Computed values

optB88-vdW on rev-vdW-DF2 geometries predicts that an ordered monolayer of the phosphonic acid C2H7O3P (R-PO(OH)2 → RPO3H* + ½ H2, R = ethyl) on bare Cu(100) (4.51 molecules per nm², 2 per cell) (remark: this kind of calculation missed its lab check; such changes were mostly too negative; noisy by about 0.05 eV) has a change in work function on coating of -0.93 eV.

r²SCAN+rVV10 on rev-vdW-DF2 geometries predicts that an ordered monolayer of the thiol C6H5F9S (R-SH → RS* + ½ H2, R = 1H,1H,2H,2H-perfluorohexyl) on pristine RuAl(110) (molecules packed at 2.28 per nm², 2 to a cell) (remark: this kind of calculation missed its lab check; r2SCAN+rVV10's magnetism here may be an artefact; such changes were mostly too negative) has a change in work function on coating of -0.06 eV.

BEEF-vdW on rev-vdW-DF2 geometries gives an ordered monolayer of the aminosilane C15H33NSi (O-H* + R-SiMe2(NMe2) → O-SiMe2R* + HNMe2, R = undec-10-enyl) on hydroxylated α-Al2O3(0001) (15.3 bridging OH/nm²) (molecules packed at 2.56 per nm², 2 to a cell) (remark: this kind of calculation missed its lab check; such changes were mostly too negative) a change in work function on coating (the step in the vacuum level, with no band bending) of 0.46 eV.

rev-vdW-DF2 predicts that an ordered monolayer of the amine C18H39N (R-NH2 → RNH2*, R = octadecyl) on clean ruthenium (0001) surface (molecules packed at 3.97 per nm², 1 to a cell) (remark: this kind of calculation missed its lab check; such changes were mostly too negative) has a change in work function on coating of -2.77 eV.

r²SCAN+rVV10 on rev-vdW-DF2 geometries predicts that an ordered monolayer of the alcohol C4H10O (R-OH → RO* + H*, R = butyl, H* on a surface anion) on bare m-ZrO2(-111) surface (molecules packed at 2.25 per nm², 1 to a cell) (remark: this kind of calculation missed its lab check; such changes were mostly too negative) has a change in work function on coating (the step in the vacuum level, with no band bending) of -0.78 eV.

optB88-vdW on rev-vdW-DF2 geometries predicts that an ordered monolayer of the thiol C7H8S (R-SH → RS* + ½ H2, R = benzyl) on clean silver (111) surface (molecules packed at 4.63 per nm², 2 to a cell) (remark: this kind of calculation missed its lab check; without the metal adatoms that real thiolates bind; such changes were mostly too negative; noisy by about 0.05 eV) has a change in work function on coating of -0.65 eV.

optB88-vdW on rev-vdW-DF2 geometries gives an ordered monolayer of the sulfonic acid C10H5F17O3S (R-SO3H → RSO3* + ½ H2, R = 1H,1H,2H,2H-perfluorodecyl) on clean gold (111) surface (molecules packed at 2.29 per nm², 1 to a cell) (remark: this kind of calculation missed its lab check; such changes were mostly too negative; noisy by about 0.05 eV; without the herringbone reconstruction) a change in work function on coating of -0.39 eV.

rev-vdW-DF2 predicts that an ordered monolayer of the sulfonic acid C6H6O3S (R-SO3H → RSO3* + ½ H2, R = phenyl) on bare Pt(111) (4.28 molecules per nm², 2 per cell) (remark: this kind of calculation missed its lab check; such changes were mostly too negative; includes a rearrangement of the surface) has a change in work function on coating of -2.85 eV.

optB88-vdW on rev-vdW-DF2 geometries gives an ordered monolayer of the carboxylic acid C3H6O2 (R-COOH → RCOO* + ½ H2, R = ethyl) on clean rhodium (111) surface (molecules packed at 4.6 per nm², 2 to a cell) (remark: this kind of calculation missed its lab check; such changes were mostly too negative; noisy by about 0.05 eV) a change in work function on coating of -1.55 eV.

BEEF-vdW on rev-vdW-DF2 geometries predicts that an ordered monolayer of the alcohol C12H26O (R-OH → RO* + ½ H2, R = dodecyl) on clean iridium (111) surface (molecules packed at 3.93 per nm², 1 to a cell) (remark: this kind of calculation missed its lab check; such changes were mostly too negative) has a change in work function on coating of -1.11 eV.

optB88-vdW on rev-vdW-DF2 geometries predicts that an ordered monolayer of the thiol C12H26S (R-SH → RS* + H*, R = dodecyl, H* on a surface anion) on β-Ga2O3, clean (010) surface (molecules packed at 4.37 per nm², 3 to a cell) (remark: this kind of calculation missed its lab check; such changes were mostly too negative; includes a rearrangement of the surface) has a change in work function on coating (the step in the vacuum level, with no band bending) of -2.13 eV.

rev-vdW-DF2 gives an ordered monolayer of the alkene C13H24 (Si-H* + R-CH=CH2 → Si-CH2CH2R*, R = undec-10-enyl) on Si(111) with every atop Si site capped by one H atom (molecules packed at 5.21 per nm², 2 to a cell) (remark: this kind of calculation missed its lab check; such changes were mostly too negative) a change in work function on coating (the step in the vacuum level, with no band bending) of -0.57 eV.

BEEF-vdW on rev-vdW-DF2 geometries predicts that an ordered monolayer of the alkyne C14H26 (R-C≡CH → RCC* + ½ H2, R = dodecyl) on bare NiAl(110) (4.33 molecules per nm², 1 per cell) (remark: this kind of calculation missed its lab check; such changes were mostly too negative) has a change in work function on coating of -1.31 eV.

rev-vdW-DF2 predicts that an ordered monolayer of the carboxylic acid C12H22O2 (R-COOH → RCOO* + H*, R = undec-10-enyl, H* on a surface anion) on pristine anatase TiO2(101) (molecules packed at 3.45 per nm², 2 to a cell) (remark: this kind of calculation missed its lab check; such changes were mostly too negative) has a change in work function on coating (the step in the vacuum level, with no band bending) of -0.99 eV.

optB88-vdW on rev-vdW-DF2 geometries gives an ordered monolayer of the carboxylic acid C7H6O2 (R-COOH → RCOO* + ½ H2, R = phenyl) on clean titanium (0001) surface (molecules packed at 3.85 per nm², 2 to a cell) (remark: this kind of calculation missed its lab check; r2SCAN+rVV10's magnetism here may be an artefact; such changes were mostly too negative; noisy by about 0.05 eV; a carboxylate has bent over, and binds through its carbon too; without spin, though the layer may be magnetic) a change in work function on coating of -1.33 eV.

BEEF-vdW on rev-vdW-DF2 geometries gives an ordered monolayer of the carboxylic acid C7HF5O2 (R-COOH → RCOO* + ½ H2, R = pentafluorophenyl) on clean cobalt (0001) surface (molecules packed at 2.72 per nm², 1 to a cell) (remark: this kind of calculation missed its lab check; such changes were mostly too negative) a change in work function on coating of 0.16 eV.

BEEF-vdW on rev-vdW-DF2 geometries predicts that an ordered monolayer of the alkyne C20H38 (Ge-H* + R-C≡CH → Ge-CH=CHR*, R = octadecyl) on Ge(111) with every atop Ge site capped by one H atom (molecules packed at 3.61 per nm², 1 to a cell) (remark: this kind of calculation missed its lab check; such changes were mostly too negative) has a change in work function on coating (the step in the vacuum level, with no band bending) of -0.87 eV.

rev-vdW-DF2 gives an ordered monolayer of the thiol C18H38S (R-SH → RS* + ½ H2, R = octadecyl) on clean nickel (111) surface (molecules packed at 3.85 per nm², 1 to a cell) (remark: this kind of calculation missed its lab check; such changes were mostly too negative) a change in work function on coating of -1.82 eV.

BEEF-vdW on rev-vdW-DF2 geometries gives an ordered monolayer of the sulfonic acid C6H6O3S (R-SO3H → RSO3* + H*, R = phenyl, H* on a surface anion) on bare GaN(10-10) (3.04 molecules per nm², 1 per cell) (remark: this kind of calculation missed its lab check; such changes were mostly too negative) a change in work function on coating (the step in the vacuum level, with no band bending) of -1.12 eV.

optB88-vdW on rev-vdW-DF2 geometries gives an ordered monolayer of the sulfonic acid C12H26O3S (R-SO3H → RSO3* + H*, R = dodecyl, H* on a surface anion) on bare GeO2(110) in the rutile structure (molecules packed at 3.74 per nm², 2 to a cell) (remark: this kind of calculation missed its lab check; sensitive to the slab's thickness; such changes were mostly too negative) a change in work function on coating (the step in the vacuum level, with no band bending) of -1.97 eV.

r²SCAN+rVV10 on rev-vdW-DF2 geometries predicts that an ordered monolayer of the amine C4H11N (R-NH2 → RNH2*, R = butyl) on bare W2N(001) crystallizing in the tetragonal β-Mo2N type (molecules packed at 5.46 per nm², 1 to a cell) (remark: this kind of calculation missed its lab check; such changes were mostly too negative) has a change in work function on coating of -2.49 eV.

rev-vdW-DF2 gives an ordered monolayer of the amine C12H27N (R-NH2 → RNH2*, R = dodecyl) on bare Pd(111) (5.09 molecules per nm², 1 per cell) (remark: this kind of calculation missed its lab check; r2SCAN+rVV10's magnetism here may be an artefact; such changes were mostly too negative) a change in work function on coating of -3.23 eV.

r²SCAN+rVV10 on rev-vdW-DF2 geometries gives an ordered monolayer of the amine C6H7N (R-NH2 → RNH2*, R = phenyl) on bare wurtzite ZnO(10-10) (molecules packed at 2.98 per nm², 1 to a cell) (remark: this kind of calculation missed its lab check; such changes were mostly too negative) a change in work function on coating (the step in the vacuum level, with no band bending) of -1.50 eV.

optB88-vdW on rev-vdW-DF2 geometries predicts that an ordered monolayer of the phosphonic acid C18H39O3P (R-PO(OH)2 → RPO3H* + ½ H2, R = octadecyl) on bare θ-TaN(0001), ending in Ta (molecules packed at 3.84 per nm², 2 to a cell) (remark: this kind of calculation missed its lab check; such changes were mostly too negative; noisy by about 0.05 eV; a head's P has sunk onto the metal, so it's no plain phosphonate; a packing that reacted further is lower, so the layer may not last; a proton has passed between the heads, so the equation gives their average form) has a change in work function on coating of -2.10 eV.

BEEF-vdW on rev-vdW-DF2 geometries gives an ordered monolayer of the sulfonic acid C10H5F17O3S (R-SO3H → RSO3* + H*, R = 1H,1H,2H,2H-perfluorodecyl, H* on a surface anion) on clean hexagonal La2O3(0001) (molecules packed at 3.74 per nm², 2 to a cell) (remark: this kind of calculation missed its lab check; such changes were mostly too negative; includes a rearrangement of the surface) a change in work function on coating (the step in the vacuum level, with no band bending) of 1.28 eV.

rev-vdW-DF2 gives an ordered monolayer of the phosphonic acid C6H2F5O3P (R-PO(OH)2 → RPO3H* + ½ H2, R = pentafluorophenyl) on clean tungsten (110) surface (molecules packed at 2.83 per nm², 1 to a cell) (remark: this kind of calculation missed its lab check; such changes were mostly too negative) a change in work function on coating of -1.10 eV.

optB88-vdW on rev-vdW-DF2 geometries gives an ordered monolayer of the phosphonic acid C12H27O3P (R-PO(OH)2 → RPO3H* + ½ H2, R = dodecyl) on bare WC(0001), ending in W (3.42 molecules per nm², 1 per cell) (remark: this kind of calculation missed its lab check; such changes were mostly too negative; noisy by about 0.05 eV) a change in work function on coating of -2.49 eV.

r²SCAN+rVV10 on rev-vdW-DF2 geometries predicts that an ordered monolayer of the aminosilane C10H16F9NSi (O-H* + R-SiMe2(NMe2) → O-SiMe2R* + HNMe2, R = 1H,1H,2H,2H-perfluorohexyl) on fully OH-capped 4H-SiC(0001) surface, one OH per topmost Si (molecules packed at 3.05 per nm², 1 to a cell) (remark: this kind of calculation missed its lab check; on the hexagonally stacked one of this polytype's two terraces; such changes were mostly too negative; the uncoated slab has two close forms, which differ in work function) has a change in work function on coating (the step in the vacuum level, with no band bending) of 1.40 eV.

optB88-vdW on rev-vdW-DF2 geometries gives an ordered monolayer of the phosphonic acid C6H7O3P (R-PO(OH)2 → RPO3H* + H*, R = phenyl, H* on a surface anion) on bare tetragonal SrTiO3(001), SrO-ended (2.2 molecules per nm², 2 per cell) (remark: this kind of calculation missed its lab check; such changes were mostly too negative; protons moved, so the layer isn't quite the equation's product; includes a rearrangement of the surface) a change in work function on coating (the step in the vacuum level, with no band bending) of 1.98 eV.

r²SCAN+rVV10 on rev-vdW-DF2 geometries gives an ordered monolayer of the amine C10H6F17N (R-NH2 → RNH2*, R = 1H,1H,2H,2H-perfluorodecyl) on bare SnO2(110) in the rutile structure (molecules packed at 3.11 per nm², 2 to a cell) (remark: this kind of calculation missed its lab check; sensitive to the slab's thickness; such changes were mostly too negative) a change in work function on coating (the step in the vacuum level, with no band bending) of -1.43 eV.

optB88-vdW on rev-vdW-DF2 geometries gives an ordered monolayer of the amine C4H11N (R-NH2 → RNH2*, R = butyl) on bare CoSi2(111), ending in a Si-Co-Si trilayer (molecules packed at 5.47 per nm², 2 to a cell) (remark: this kind of calculation missed its lab check; such changes were mostly too negative; noisy by about 0.05 eV; not every molecule is bonded to the surface) a change in work function on coating of -2.73 eV.

r²SCAN+rVV10 on rev-vdW-DF2 geometries gives an ordered monolayer of the carboxylic acid C5H10O2 (R-COOH → RCOO* + ½ H2, R = butyl) on clean aluminum (111) surface (molecules packed at 3.63 per nm², 1 to a cell) (remark: this kind of calculation missed its lab check; such changes were mostly too negative; a thicker slab binds a little more weakly) a change in work function on coating of -1.37 eV.